Computed values

compound	case	theory	remark	log₁₀ of the forward reaction rate per surface site (s⁻¹) at 250 °C, back reaction ignored
bare Cu(111) surface	reaction Mn(iPr-amd)2 → Mn(iPr-amd)* + iPr-amd* (Mn(iPr-amd)2 = bis(N,N'-diisopropylacetamidinato)manganese), 1.48 nm² supercell, gas pressure 10 Pa	transition-state theory on r2SCAN+rVV10	this method missed its lab check on sticking probabilities; crowded by its periodic images; from a constrained structure, not a true saddle; the adsorbed molecule has a nearly broken bond; with estimated vibrations	4.1
bare Co(0001) surface	reaction Ru(tmm)(CO)3 → Ru(tmm)(CO)2* + CO* (Ru(tmm)(CO)3 = tricarbonyl(trimethylenemethane)ruthenium) at a full inhibitor layer of trimethoxy(propyl)silane (bound by Si(nPr)(OMe)3 → SiC6H15O3* + ½ H2; 1.4 per nm²), 1.47 nm² supercell, gas pressure 10 Pa	transition-state theory on optB88-vdW//r2SCAN+rVV10	not checked against measurements; from a constrained structure, not a true saddle; the inhibitors move aside, over an unknown barrier; with estimated vibrations	4.2